Computed values

Task: estimate the PBE0-D3(BJ)//ωB97X-D3(BJ) result for the gas-phase dissociative ionization e⁻ + Al(tBu) → Al + tBu⁺ + 2 e⁻ (remark: not checked against measurements).
Answer: 0 K thermochemical threshold energy 9.04 eV

Task: estimate the CCSD(T)//ωB97X-D3(BJ) result for dissociative electron attachment to gas-phase COF2 yielding F⁻ and FCO (remark: not checked against measurements).
Answer: 0 K thermochemical threshold energy 1.83 eV

Q: What does ωB97M-V//ωB97X-D3(BJ) give for the fragmentation of an isolated PtBr2(CO)2 molecule into PtBr2(CO)⁻ and CO upon electron attachment (remark: not checked against measurements)?
A: The 0 K thermochemical threshold energy is -1.56 eV.

Task: estimate the ωB97M-V//ωB97X-D3(BJ) result for the gas-phase dissociative electron attachment e⁻ + SnMe3(NCO) → SnMe2(NCO)⁻ + CH3 (remark: not checked against measurements).
Answer: 0 K thermochemical threshold energy 0.53 eV